DFT results

| Compound | System | Functional | Remark | Result |
|---|---|---|---|---|
| cyclo[C(C(CH₃)₂)CHCHC(CH₃)CHCH](ads) → cyclo[C(C(CH₂)(CH₃))CHCHC(CH₃)CHCH](ads) + H(ads) on Ru(101̄1) | - | harmonic transition-state theory on r²SCAN+rVV10//rev-vdW-DF2 | the same calculation in rev-vdW-DF2 missed its lab check on barriers | 200 °C forward rate constant, log10(k/s⁻¹) 11.8; 300 °C forward rate constant, log10(k/s⁻¹) 12.0; 400 °C forward rate constant, log10(k/s⁻¹) 12.1; log10 of the reverse rate coefficient in s⁻¹ per surface site at 300 °C, for unit coverages of the reacting species 4.6 |
| the reaction N2H4* → NH2NH* + H* on Mo(110) precovered with 10.7 F per nm² | 1.12 nm² cell | harmonic transition-state theory on RPBE//rev-vdW-DF2 | the layer has a lower arrangement that the search missed; the layer rearranges into a higher form than its reference, and a lower one may exist | 200 °C forward rate constant, log10(k/s⁻¹) 0.7; 300 °C forward rate constant, log10(k/s⁻¹) 2.9; 400 °C forward rate constant, log10(k/s⁻¹) 4.4; log10 of the reverse rate coefficient in s⁻¹ per surface site at 300 °C, for unit coverages of the reacting species -3.2 |
| reaction NH3* + F* → NH2* + HF* on Rh(111) precovered with 6.0 N per nm² | lateral cell area: 1.01 nm² | harmonic transition-state theory on optB88-vdW//rev-vdW-DF2 | the same calculation in rev-vdW-DF2 missed its lab check on clean surfaces' barriers; the layer has a lower arrangement that the search missed; a lower minimum lies just before the saddle | log₁₀(k_1/s⁻¹), forward step, per site with θ = 1 for each adsorbed reactant, T = 200 °C 3.5; log₁₀(k_1/s⁻¹), forward step, per site with θ = 1 for each adsorbed reactant, T = 300 °C 5.1; log₁₀(k_1/s⁻¹), forward step, per site with θ = 1 for each adsorbed reactant, T = 400 °C 6.2 |
| dissociation step SiOC(CF₃)(CHC(CF₃)(O))(a) → hfac(a) + Si(a) at the (111) face of Ir | hfac: hexafluoroacetylacetonate | harmonic transition-state theory on r²SCAN+rVV10//rev-vdW-DF2 | the same calculation in rev-vdW-DF2 missed its lab check on barriers | 200 °C forward rate constant, log10(k/s⁻¹) 3.4; 300 °C forward rate constant, log10(k/s⁻¹) 5.1; 400 °C forward rate constant, log10(k/s⁻¹) 6.4; log10 of the reverse rate coefficient in s⁻¹ per surface site at 300 °C, for unit coverages of the reacting species 8.1 |